At the transition-state theory on ωB97M-V//r2SCAN+rVV10 level, MoO2Cl2 adsorbed on a full inhibitor layer of butanethiol (bound by BuSH + OH* → C4H9S* + H2O; 2.7 per nm²) on amorphous TiO2 surface with an OH density of 4.1 nm⁻² (in-plane cell area 1.46 nm², pressure of the gas 10 Pa) (remark: not checked against measurements; one patch of a glass that a learned potential made; with estimated vibrations) shows a base-10 logarithm of the equilibrium fractional coverage of the intact adsorbate at 400 °C, without reactions of -3.6.

According to r²SCAN, interstitial Ti in diamond cubic Si [Fd-3m] (net spin 3 μB at charge +1 and 2 μB at charge 0) (remark: this level is far from its measurements; such energies were too low in their lab check) has a vertical emission energy for recombination of a conduction band electron with the defect in charge state +1 of 0.05 eV, a vertical absorption energy for exciting an electron from the defect at charge 0 to the conduction band of 0.12 eV, an Eem for hole capture at q = 0 (vertical, if radiative) of 0.66 eV and a vertical valence-band-to-defect transition energy, initial charge +1 of 0.72 eV.